DFT results

crystal & case & functional & remark & (+1/0) charge transition level above the Si VBM [eV] & trap depth below the Si conduction band, +1/0 transition [eV] & ε(+1/0) − E$_{VBM}$, a-SiO$_2$ [eV] & thermodynamic transition level (+1/0), energy below the conduction band minimum of amorphous SiO$_2$ [eV] \\
\hline
V_O near the SiO$_2$/Si(111) interface & within a-SiO$_2$, 2.5 Å beyond interface 2, first shell of 2 Si & HSE06 & one site in one model; one charge is only metastable; a lower state of another sort isn't counted; this method missed its lab check & -2.52 & 3.64 & 1.10 & 6.37 \\